MoCa3O6 (C2/m)
functional: PET-OMAD-S (machine-learned potential)
remark: without LO-TO splitting
highest phonon wavenumber at q = 0 (without LO–TO splitting): 775 cm^-1

AgCrTe2 (Cm)
functional: rMGGAC
remark: not the ground state
highest spin magnetic moment among all atomic sites: 3.242 μ_B